Simulation summary

r2SCAN+rVV10 with HSE06 band edges run on cubic Rb2PtCl6(110)/cubic Lu2Ti2O7(110) interface finished: valence band step from the substrate to the film = -0.606 eV, conduction band step from the substrate to the film = -1.86 eV